Relaxed structures from a DFT study of these cases:
- C on O's site with added H near the interface of amorphous HfO2 on amorphous InGaZnO4
- C on O's site near the interface of amorphous HfO2 on amorphous InGaZnO4

They can include metastable forms and reference structures, such as a clean host or a free molecule. Learned potentials proposed many of the starting structures, and made any amorphous part.

A periodic cell (CGa20HHf40In20O159Zn20, charge +3), relaxed in r2SCAN:
261
Lattice="11 0 0 0 11 0 0 0 26.3517" pbc="T T T"
O 7.893 1.157 0.071
O 6.101 8.477 0.186
In 1.844 9.392 0.306
O 5.285 0.13 0.443
O 4.527 5.745 0.439
Ga 0.938 4.538 0.754
O 10.413 5.721 0.84
O 3.497 8.266 0.833
In 9.471 2.329 0.896
Zn 5.335 2.079 1.004
O 0.336 8.053 1.228
O 7.696 9.903 1.582
In 1.928 1.212 1.743
Zn 7.051 7.606 1.665
O 7.254 5.539 1.756
In 4.955 9.641 1.859
O 0.778 10.436 1.893
O 1.93 5.646 2.039
In 9.755 9.627 1.951
O 3.729 2.262 2.141
O 0.978 3.093 2.061
Zn 7.357 0.674 2.209
Ga 9.095 5.666 2.221
O 6.743 2.499 2.333
In 3.901 6.526 2.271
O 8.84 7.573 2.389
O 9.336 3.823 2.606
O 3.28 10.677 2.603
Ga 0.783 6.988 2.681
O 9.303 1.064 2.774
Zn 2.892 3.813 2.89
O 5.477 7.847 2.898
Zn 6.347 4.247 2.97
O 4.584 4.755 3.406
O 5.902 10.958 3.496
Ga 1.816 9.984 3.553
Zn 4.305 1.12 3.688
O 10.506 6.08 3.714
O 1.781 8.129 3.698
In 0.126 3.983 3.834
Zn 8.324 2.595 3.877
O 1.24 0.768 4.139
O 10.139 9.428 4.076
O 1.997 4.126 4.636
In 10.254 0.447 4.724
O 3.764 6.731 4.74
In 9.109 7.702 4.655
O 7.727 6.115 4.763
In 5.835 7.294 4.926
O 6.93 3.372 5.048
Ga 6.824 10.467 4.992
O 10.079 2.795 5.2
O 7.322 8.759 5.248
O 2.87 9.909 5.171
O 8.249 0.657 5.427
O 3.898 2.074 5.395
In 3.821 4.673 5.465
Ga 2.808 8.101 5.476
In 2.206 0.703 6.061
Zn 5.688 2.137 6.057
Ga 7.332 4.865 6.068
O 5.825 0.117 6.398
O 5.628 5.552 6.388
O 4.667 8.351 6.629
O 0.133 10.766 6.695
O 1.682 7.66 6.848
Ga 10.66 3.263 6.888
O 9.563 7.717 7.07
Zn 0.206 8.875 7.08
Ga 8.164 1.08 7.22
O 1.095 2.103 7.217
O 0.085 4.978 7.397
Ga 4.737 10.017 7.374
O 3.313 4.643 7.58
O 8.367 4.874 7.611
O 6.815 2.26 7.693
Zn 1.812 5.96 7.7
Zn 5.218 6.919 7.776
O 3.062 10.669 7.783
O 9.495 2.275 7.98
Ga 9.731 6.095 8.03
Zn 2.421 3.034 8.112
O 8.71 10.796 8.394
In 8.313 8.81 8.55
O 6.938 7.364 8.634
In 10.856 0.709 8.738
O 4.181 2.509 8.985
O 5.652 10.368 9.026
Zn 5.724 1.321 9.073
O 0.377 9.268 9.119
In 7.986 3.406 9.176
Ga 2.175 9.805 9.174
Ga 4.449 4.404 9.346
O 4.482 6.298 9.443
O 1.796 6.034 9.635
O 1.365 2.966 9.826
O 9.886 6.681 9.813
O 3.496 8.76 9.895
O 1.701 0.37 10.012
O 6.24 4.362 9.953
O 7.08 1.698 10.424
In 6.394 6.444 10.423
Ga 2.965 7.086 10.628
O 8.838 9.117 10.611
Ga 5.027 9.591 10.556
O 10.142 1.142 10.736
In 3.049 1.95 10.732
Ga 1.52 4.562 10.654
Ga 10.7 8.411 10.74
O 9.028 4.003 10.894
O 3.412 4.15 11.015
In 8.368 0.2 11.214
O 1.456 7.93 11.446
O 6.067 8.351 11.407
Ga 9.642 5.703 11.475
Zn 0.782 0.265 11.716
Zn 6.76 2.933 11.906
O 0.353 4.825 12.024
O 7.782 6.209 11.97
O 4.705 10.615 12.043
O 4.015 6.478 12.085
C 3.897 0.686 12.332
In 10.031 2.767 12.319
O 10.887 9.685 12.364
O 10.059 7.299 12.514
In 8.1 8.319 12.607
Ga 3.897 4.705 12.823
O 2.675 0.264 12.935
O 8.152 1.899 12.911
O 5.658 3.956 13.044
Zn 5.004 7.845 13.017
H 4.445 1.321 13.055
O 7.922 10.329 13.067
Ga 0.77 7.981 13.192
O 0.437 1.493 13.261
O 2.424 3.603 13.48
Zn 6.862 5.607 13.59
O 9.847 4.207 13.889
O 1.754 6.578 13.986
O 6.674 7.591 14.101
Zn 10.788 10.639 14.082
Hf 0.785 4.79 14.269
Zn 2.943 9.86 14.351
Hf 7.83 0.81 14.624
Hf 2.198 1.777 14.621
O 4.334 5.327 14.625
O 4.109 8.364 14.67
O 1.113 9.112 14.701
O 6.116 1.849 15.306
O 7.171 4.819 15.282
O 3.587 0.373 15.363
O 9.466 10.988 15.405
Hf 5.341 3.712 15.504
O 0.803 2.931 15.595
O 10.471 5.858 15.64
Hf 3.243 6.71 15.621
O 6.587 10.344 15.591
O 8.896 2.392 15.707
O 1.028 0.401 15.774
O 3.466 2.896 15.937
Hf 9.03 4.383 15.854
Hf 5.976 8.413 15.934
O 1.924 5.236 16.103
Hf 5.156 0.389 16.579
Hf 10.458 1.464 16.689
O 4.981 6.813 16.835
Hf 0.909 9.604 16.841
O 7.514 7.756 16.94
O 2.152 7.812 17.063
O 10.498 8.12 17.242
Hf 1.982 3.512 17.417
O 5.628 4.12 17.398
Hf 0.459 6.295 17.373
O 4.837 9.493 17.405
O 10.874 4.178 17.515
O 8.35 4.79 17.752
O 10.4 10.62 17.849
Hf 6.725 5.968 18.034
O 2.258 10.341 18.13
O 1.01 1.883 18.238
O 5.715 1.26 18.254
O 9.316 1.995 18.33
Hf 8.801 8.742 18.273
O 3.352 2.58 18.601
O 2.051 5.286 18.594
O 7.857 10.457 18.809
Hf 3.369 8.691 18.911
Hf 9.825 3.834 19.233
Hf 5.183 3.253 19.256
O 10.534 6.115 19.251
O 7.933 7.197 19.285
Hf 9.64 0.494 19.648
Hf 2.509 0.958 19.6
O 5.712 5.384 19.619
O 1.592 7.978 19.715
O 9.84 8.874 20.039
Hf 6.457 0.525 20.092
O 6.914 2.6 20.234
O 3.36 10.132 20.338
O 8.551 4.813 20.398
Hf 1.344 5.903 20.376
O 4.293 7.707 20.434
O 0.546 0.148 20.488
O 4.624 1.448 20.517
O 9.77 2.293 20.741
O 0.433 4.125 20.669
O 4.161 3.958 20.858
Hf 9.19 6.701 20.875
O 8.238 0.337 21.148
Hf 0.565 9.163 21.136
O 2.232 2.045 21.337
Hf 4.669 5.873 21.525
O 6.075 10.034 21.51
Hf 7.608 3.713 21.844
O 0.107 7.073 21.759
Hf 0.384 2.398 21.916
O 8 7.901 21.95
O 2.56 6.086 21.96
O 6.496 5.355 22.229
Hf 4.207 9.322 22.167
Hf 4.113 2.465 22.339
O 2.116 8.82 22.472
Hf 7.961 9.844 22.518
O 10.13 9.614 22.657
O 4.008 0.269 22.844
O 8.896 5.533 22.787
O 6.171 2.568 22.888
O 5.058 7.523 23.008
O 4.142 4.423 23.225
O 8.745 2.963 23.36
O 0.586 0.953 23.472
O 0.443 3.555 23.546
Hf 1.608 7.097 23.468
Hf 7.281 6.799 23.57
O 8.569 0.131 24.119
O 7.227 8.824 24.184
O 3.28 2.225 24.318
Hf 9.704 4.558 24.436
O 6.158 0.4 24.533
Hf 10.461 10.54 24.486
Hf 7.288 2.122 24.631
O 0.15 6.156 24.566
O 3.937 9.33 24.598
O 2.992 6.457 24.747
Hf 4.156 0.309 24.858
O 5.935 5.956 24.865
O 0.712 8.745 24.939
Hf 1.214 2.213 25.005
Hf 4.028 4.428 25.17
O 8.614 6.458 25.178
Hf 4.631 7.523 25.358
O 5.608 3.142 25.719
O 8.242 3.744 25.702
Hf 7.297 10.142 25.839
Hf 10.258 7.395 25.903
O 10.835 0.951 25.984
O 10.787 3.466 25.983
O 2.281 3.833 26.027
O 9.369 9.328 25.983
O 2.4 0.463 26.08
Zn 6.785 4.932 26.327

A periodic cell (CGa20HHf40In20O159Zn20, charge +2, net moment 1 μB), relaxed in r2SCAN:
261
Lattice="11 0 0 0 11 0 0 0 26.3517" pbc="T T T"
O 7.91 1.25 0.106
O 6.101 8.469 0.204
In 1.822 9.368 0.31
O 5.284 0.092 0.426
O 4.483 5.733 0.452
Ga 0.849 4.479 0.725
O 10.336 5.658 0.802
O 3.481 8.243 0.815
Zn 5.264 2.055 0.933
In 9.634 2.196 1.001
O 0.314 7.984 1.216
O 7.751 9.927 1.534
Zn 7.009 7.542 1.672
In 1.903 1.159 1.787
O 7.212 5.474 1.761
In 4.942 9.61 1.872
O 0.768 10.368 1.903
O 3.623 2.297 2.038
O 0.739 2.959 1.965
O 1.879 5.534 2.021
In 9.751 9.531 1.974
Zn 7.361 0.685 2.196
Ga 9.053 5.616 2.222
In 3.865 6.483 2.322
O 8.792 7.523 2.389
O 6.373 2.313 2.541
O 9.224 3.768 2.645
O 3.303 10.683 2.601
Ga 0.779 6.926 2.671
O 9.285 1.023 2.834
Zn 2.905 3.825 2.885
O 5.449 7.797 2.908
Zn 6.387 4.173 3.02
O 4.603 4.702 3.414
O 5.931 10.824 3.436
Zn 4.56 1.293 3.542
Ga 1.877 9.923 3.545
O 1.892 8.043 3.587
O 10.49 6.029 3.686
In 0.095 3.927 3.809
Zn 8.386 2.502 4.019
O 1.264 0.724 4.109
O 10.167 9.332 4.078
O 1.971 4.062 4.592
In 9.108 7.634 4.704
In 10.298 0.342 4.759
O 7.714 6.055 4.775
O 3.746 6.602 4.758
In 5.819 7.21 4.932
Ga 6.854 10.401 4.943
O 6.977 3.337 5.08
O 10.137 2.716 5.216
O 2.815 9.812 5.193
O 3.951 2.133 5.306
O 7.317 8.694 5.283
O 8.265 0.605 5.426
In 3.813 4.511 5.509
Ga 2.815 7.996 5.48
In 2.282 0.71 6
Zn 5.713 2.103 6.064
Ga 7.334 4.833 6.114
O 5.746 0.104 6.221
O 5.61 5.475 6.419
O 4.639 8.26 6.595
O 0.183 10.697 6.668
O 1.67 7.511 6.814
Ga 10.751 3.201 6.893
O 9.566 7.671 7.079
Zn 0.257 8.799 7.077
Ga 8.188 1.057 7.221
O 1.171 2.046 7.249
Ga 4.76 9.968 7.232
O 0.094 4.926 7.401
O 6.796 2.179 7.711
O 3.318 4.41 7.681
O 8.329 4.896 7.686
Zn 1.874 5.81 7.695
O 3.138 10.676 7.744
Zn 5.167 6.834 7.789
O 9.523 2.254 7.958
Ga 9.768 6.055 8.047
Zn 2.461 2.75 8.408
O 8.782 10.771 8.374
In 8.285 8.799 8.503
In 10.873 0.638 8.698
O 6.817 7.438 8.702
O 5.846 10.245 8.778
Zn 5.722 1.222 9.143
O 0.448 9.23 9.088
Ga 2.249 9.82 9.146
In 8.023 3.354 9.179
O 4.173 2.359 9.324
Ga 4.431 4.285 9.435
O 4.493 6.202 9.482
O 1.786 6.024 9.62
O 9.904 6.665 9.835
O 3.561 8.709 9.819
O 1.736 0.367 9.969
O 1.298 2.917 10.009
O 6.251 4.268 10.035
Ga 5.256 9.323 10.224
O 7.17 1.707 10.389
In 6.44 6.338 10.426
Ga 2.979 7.059 10.609
O 8.861 9.1 10.597
O 10.131 1.123 10.744
Ga 1.504 4.57 10.666
Ga 10.725 8.364 10.669
O 9.072 4 10.895
O 3.373 4.199 11.092
In 8.351 0.174 11.204
In 2.99 1.933 11.231
O 5.335 10.889 11.349
O 1.461 7.909 11.418
O 6.117 8.25 11.401
Ga 9.658 5.698 11.504
Zn 0.728 0.249 11.591
Zn 6.757 2.964 11.867
O 7.809 6.169 12.008
O 0.368 4.886 12.067
O 3.976 6.519 12.13
In 10.062 2.745 12.293
O 10.938 9.689 12.358
C 4.621 10.829 12.406
O 10.062 7.304 12.552
In 8.107 8.301 12.596
O 3.85 9.834 12.605
O 8.159 1.907 12.921
Ga 3.892 4.76 12.851
Zn 4.947 7.905 13.014
O 5.647 3.968 13.067
O 7.907 10.319 13.076
H 4.824 0.529 13.214
O 0.575 1.427 13.216
Ga 0.775 7.997 13.161
O 2.396 3.73 13.588
Zn 6.821 5.643 13.609
O 9.865 4.15 13.904
O 1.749 6.645 14.047
O 6.638 7.627 14.103
Zn 10.814 10.649 14.061
Hf 0.762 4.869 14.273
Zn 2.908 9.764 14.414
Hf 7.837 0.816 14.617
Hf 2.174 1.873 14.603
O 4.343 5.334 14.676
O 1.101 9.142 14.703
O 4.119 8.302 14.794
O 3.584 0.412 15.048
O 6.097 1.85 15.265
O 7.166 4.827 15.287
O 9.494 0 15.38
Hf 5.351 3.717 15.496
O 0.783 2.939 15.615
O 6.529 10.378 15.584
O 8.874 2.381 15.726
O 10.429 5.876 15.651
Hf 3.258 6.689 15.705
O 1.062 0.429 15.807
Hf 9.018 4.375 15.848
O 3.484 2.845 15.982
Hf 5.954 8.436 15.951
O 1.894 5.234 16.126
Hf 5.062 0.438 16.508
Hf 10.454 1.466 16.695
Hf 0.888 9.624 16.849
O 4.977 6.834 16.932
O 7.501 7.761 16.948
O 2.123 7.824 17.087
O 10.476 8.13 17.239
Hf 1.957 3.515 17.44
O 5.624 4.12 17.397
Hf 0.43 6.305 17.38
O 4.765 9.552 17.352
O 10.859 4.186 17.522
O 8.341 4.788 17.745
O 10.381 10.628 17.848
Hf 6.715 5.97 18.049
O 2.243 10.364 18.125
O 5.667 1.241 18.2
O 0.982 1.898 18.265
O 9.295 1.99 18.327
Hf 8.783 8.739 18.278
O 3.326 2.589 18.619
O 2.037 5.293 18.604
O 7.836 10.455 18.794
Hf 3.342 8.688 18.906
Hf 9.803 3.828 19.226
Hf 5.167 3.25 19.251
O 10.51 6.127 19.253
O 7.91 7.201 19.299
Hf 2.498 0.96 19.617
O 5.7 5.368 19.627
Hf 9.621 0.493 19.653
O 1.566 7.987 19.715
O 9.822 8.891 20.037
Hf 6.433 0.511 20.062
O 6.896 2.581 20.209
O 3.337 10.125 20.338
O 8.518 4.809 20.374
Hf 1.32 5.905 20.383
O 4.271 7.689 20.398
O 0.528 0.148 20.49
O 4.605 1.436 20.5
O 9.748 2.291 20.729
O 0.406 4.129 20.666
O 4.153 3.943 20.861
Hf 9.168 6.689 20.883
O 8.207 0.333 21.139
Hf 0.544 9.165 21.139
O 2.216 2.042 21.349
Hf 4.654 5.869 21.52
O 6.054 10.027 21.486
Hf 7.601 3.696 21.831
O 0.086 7.075 21.758
Hf 0.359 2.393 21.92
O 2.544 6.085 21.954
O 7.989 7.905 21.956
O 6.477 5.337 22.229
Hf 4.193 9.316 22.17
Hf 4.106 2.459 22.346
O 2.1 8.818 22.467
Hf 7.93 9.847 22.523
O 10.101 9.611 22.65
O 8.874 5.518 22.749
O 4.009 0.267 22.838
O 6.169 2.573 22.878
O 5.051 7.509 22.956
O 4.117 4.412 23.229
O 8.78 2.915 23.303
O 0.556 0.936 23.463
O 0.459 3.545 23.531
Hf 1.592 7.093 23.471
Hf 7.238 6.798 23.561
O 8.553 0.124 24.14
O 7.164 8.841 24.175
O 3.257 2.208 24.316
Hf 9.673 4.551 24.402
O 6.152 0.434 24.547
Hf 10.446 10.503 24.486
Hf 7.311 2.144 24.623
O 0.138 6.133 24.551
O 3.953 9.315 24.556
O 2.978 6.455 24.739
Hf 4.149 0.294 24.859
O 5.89 5.986 24.87
O 0.71 8.716 24.925
Hf 1.198 2.177 24.994
O 8.597 6.5 25.12
Hf 3.969 4.43 25.174
Hf 4.607 7.526 25.394
O 8.111 3.861 25.522
O 5.554 3.153 25.716
Hf 7.287 10.152 25.84
O 10.691 3.4 25.921
Hf 10.236 7.368 25.882
O 9.36 9.29 25.938
O 10.86 0.876 25.994
O 2.207 3.827 25.996
O 2.402 0.426 26.075
Zn 6.687 4.925 26.336

A periodic cell (CGa20HHf40In20O159Zn20, charge +1), relaxed in r2SCAN:
261
Lattice="11 0 0 0 11 0 0 0 26.3517" pbc="T T T"
O 7.933 1.147 0.083
O 6.091 8.461 0.169
In 1.777 9.376 0.265
O 5.266 0.122 0.459
O 4.399 5.773 0.462
Ga 0.865 4.411 0.714
O 3.475 8.314 0.723
O 10.364 5.639 0.813
Zn 5.273 2.062 0.992
In 9.607 2.18 0.958
O 0.255 7.985 1.159
Zn 6.986 7.527 1.644
O 7.701 9.87 1.563
O 7.202 5.477 1.71
In 4.92 9.625 1.849
In 1.913 1.125 1.859
In 9.731 9.517 1.936
O 0.767 10.341 1.889
O 0.75 2.9 1.968
O 1.845 5.44 2.005
Zn 7.321 0.658 2.15
O 3.676 2.253 2.169
Ga 9.036 5.583 2.2
In 3.695 6.635 2.257
O 6.624 2.447 2.383
O 8.784 7.493 2.373
O 9.259 3.749 2.62
Ga 0.72 6.867 2.567
O 3.273 10.608 2.72
O 9.269 0.98 2.781
Zn 2.957 3.856 2.884
Zn 6.257 4.228 2.935
O 5.386 7.801 2.854
O 2.056 7.918 3.214
O 4.56 4.877 3.47
Ga 1.776 9.755 3.534
O 5.891 10.904 3.462
Zn 4.322 1.088 3.691
O 10.494 5.999 3.665
In 0.11 3.893 3.792
Zn 8.266 2.515 3.894
O 10.294 9.287 4.015
O 1.237 0.704 4.092
O 1.992 4.036 4.589
In 9.125 7.591 4.649
In 10.242 0.358 4.672
O 7.672 5.985 4.652
In 5.806 7.151 4.82
Ga 6.844 10.374 4.924
O 3.705 6.722 4.962
O 6.872 3.244 5.067
O 7.287 8.641 5.062
O 10.122 2.734 5.202
O 2.5 9.687 5.265
O 8.246 0.577 5.381
O 3.84 1.944 5.396
In 3.722 4.663 5.564
Ga 3.005 8.079 5.928
In 2.129 0.667 6.041
Ga 7.292 4.769 5.991
Zn 5.579 2.095 6.127
O 5.932 0.066 6.377
O 5.619 5.481 6.398
O 0.064 10.725 6.58
O 9.75 7.547 6.722
O 4.75 8.399 6.709
Ga 10.644 3.176 6.921
Zn 0.218 8.828 6.945
O 1.719 7.584 7.097
Ga 7.927 0.957 7.19
O 1.05 1.996 7.401
O 8.359 4.834 7.498
O 0.03 4.873 7.518
Ga 4.83 10.072 7.468
O 6.665 2.205 7.744
O 3.208 4.43 7.655
Zn 1.763 5.802 7.805
Zn 5.482 6.909 7.76
O 3.139 10.772 7.752
O 9.363 2.188 7.88
Ga 9.648 6.138 7.882
O 8.599 10.673 8.327
Zn 2.407 2.741 8.462
In 10.594 0.542 8.589
O 7.187 7.164 8.68
O 0.504 9.54 8.97
O 5.804 10.25 9.016
In 7.975 3.445 9.066
In 7.632 9.068 9.204
O 4.178 2.5 9.262
Ga 4.451 4.393 9.34
O 4.494 6.295 9.294
Ga 2.333 9.985 9.255
Zn 5.727 1.312 9.388
O 1.809 6.099 9.726
O 9.992 6.708 9.711
O 3.646 8.782 9.708
O 6.26 4.408 9.984
O 1.414 2.934 10.206
Ga 10.803 8.361 10.28
O 2.203 0.331 10.444
O 7.34 1.914 10.369
Ga 3.103 7.18 10.53
In 6.274 6.467 10.563
O 10.215 1.075 10.668
Ga 1.588 4.642 10.763
O 9.144 9.158 10.752
Ga 4.94 9.651 10.833
O 8.965 4.053 10.904
O 3.468 4.385 11.051
O 6.468 8.572 11.078
O 5.442 0.404 11.188
O 1.41 8.16 11.193
In 3.157 2.141 11.281
In 8.356 0.417 11.365
Ga 9.605 5.772 11.352
Zn 0.745 0.227 11.614
Zn 7.008 3.293 11.831
O 4.404 6.611 11.919
O 0.241 4.859 11.997
O 7.898 6.351 11.973
C 4.819 1.127 12.257
In 10.207 2.877 12.295
O 3.964 9.327 12.396
H 5.485 1.915 12.629
In 8.242 8.418 12.677
O 0.022 9.812 12.68
Ga 4.028 4.877 12.833
O 8.299 2.014 12.935
O 10.222 7.15 12.9
Ga 0.963 8.248 13.017
O 5.847 4.273 13.069
O 7.925 10.43 13.114
O 0.681 1.559 13.154
Zn 5.02 7.972 13.218
O 2.891 3.367 13.338
O 1.961 6.584 13.409
Zn 4.184 10.809 13.549
Zn 6.955 5.842 13.711
O 9.868 4.185 14.012
Hf 0.173 5.667 14.11
O 6.756 7.765 14.115
Zn 10.742 10.837 14.18
Hf 2.212 1.964 14.618
Hf 7.763 0.954 14.656
O 4.217 5.545 14.666
O 1.275 8.474 14.904
O 4.283 8.372 15.025
O 3.525 0.491 15.202
O 6.058 2.07 15.324
Hf 2.827 7.027 15.262
O 9.333 0.012 15.444
O 7.124 4.959 15.412
Hf 5.257 3.942 15.505
O 6.434 10.538 15.595
O 0.94 0.189 15.68
O 10.051 6.105 15.742
O 8.857 2.391 15.764
O 0.823 2.698 15.795
O 1.524 5.466 15.777
O 3.418 3.043 16.003
Hf 8.941 4.382 15.998
Hf 5.899 8.594 16.214
Hf 5.054 0.643 16.569
Hf 10.428 1.376 16.718
Hf 1.006 9.525 16.824
O 7.582 7.819 16.94
O 2.232 7.739 17.153
O 10.562 8.129 17.316
Hf 1.911 3.439 17.435
O 10.773 4.203 17.444
O 5.476 4.305 17.425
Hf 0.406 6.291 17.366
O 5.057 7.268 17.594
O 4.886 9.827 17.566
O 8.264 4.705 17.874
O 10.424 10.571 17.865
O 2.315 10.284 18.118
O 5.843 1.425 18.205
Hf 6.688 6.059 18.182
O 0.968 1.867 18.335
O 9.301 1.949 18.344
Hf 8.846 8.745 18.262
O 3.365 2.462 18.536
O 2.004 5.239 18.48
Hf 3.529 8.54 18.808
O 7.88 10.444 18.793
Hf 5.179 3.25 19.231
Hf 9.817 3.798 19.232
O 10.54 6.076 19.267
O 7.975 7.205 19.326
Hf 2.558 0.85 19.613
Hf 9.688 0.451 19.661
O 1.657 7.904 19.704
O 5.784 5.322 19.76
Hf 6.488 0.514 20.031
O 9.871 8.86 20.061
O 6.903 2.595 20.253
Hf 1.379 5.865 20.33
O 3.374 10.029 20.332
O 0.597 0.091 20.49
O 4.634 1.386 20.465
O 8.607 4.78 20.456
O 4.302 7.631 20.482
O 0.48 4.079 20.631
O 9.816 2.245 20.728
O 4.12 3.903 20.841
Hf 9.222 6.68 20.907
O 8.241 0.326 21.127
Hf 0.651 9.107 21.067
O 2.267 1.974 21.338
O 6.096 10 21.456
Hf 4.663 5.813 21.568
O 0.141 7.023 21.736
Hf 7.591 3.685 21.844
Hf 0.424 2.37 21.895
O 2.551 6.019 21.95
O 7.985 7.856 21.955
Hf 4.228 9.278 22.128
Hf 4.123 2.404 22.329
O 6.484 5.292 22.307
O 2.13 8.769 22.476
Hf 7.965 9.809 22.478
O 10.126 9.572 22.623
O 4.049 0.237 22.816
O 8.897 5.534 22.802
O 6.179 2.518 22.903
O 5.081 7.473 23.013
O 4.133 4.36 23.238
O 8.781 2.897 23.293
Hf 1.589 7.051 23.437
O 0.589 0.902 23.453
O 0.468 3.51 23.527
Hf 7.244 6.776 23.582
O 8.556 0.122 24.09
O 7.217 8.821 24.16
O 3.257 2.145 24.286
Hf 9.703 4.491 24.383
Hf 10.447 10.479 24.432
O 0.125 6.104 24.539
O 3.947 9.305 24.538
O 6.154 0.378 24.566
Hf 7.336 2.069 24.604
O 2.975 6.423 24.709
Hf 4.154 0.268 24.846
O 5.888 5.936 24.904
O 0.686 8.697 24.896
Hf 1.226 2.122 24.999
Hf 3.999 4.427 25.191
O 8.557 6.439 25.185
Hf 4.593 7.511 25.357
O 8.189 3.739 25.57
O 5.563 3.138 25.743
Hf 7.302 10.104 25.827
O 10.732 3.365 25.92
Hf 10.213 7.337 25.852
O 9.345 9.283 25.932
O 10.862 0.837 25.969
O 2.252 3.764 26.007
O 2.421 0.434 26.113
Zn 6.777 4.867 26.287
